| Crystal | Case | Theory | Remark | Apparent activation energy relative to the separated reactants [eV] | Activation barrier relative to the adsorbed state [eV] | Change in transition-state energy due to the inhibitor (inhibited − uninhibited, most favorable site on each) [eV] |
|---|---|---|---|---|---|---|
| amorphous SiO₂ with 4.1 OH/nm² | reaction Ru(PhEt)(Et-chd) → Ru(PhEt)* + Et-chd (Ru(PhEt)(Et-chd) = (1-ethyl-1,4-cyclohexadiene)(ethylbenzene)ruthenium) at a full inhibitor layer of bis(dimethylamino)dimethylsilane (bound by SiMe2(NMe2)2 + H* → SiC4H12N* + C2H7N; 2.1 per nm²), A = 1.45 nm² per cell | optB88-vdW//r²SCAN+rVV10 | not checked against measurements; from a constrained structure, not a true saddle; one patch of a glass that a learned potential made; the slab has a lower form; the true top may be higher | 1.81 | 3.02 | 1.83 |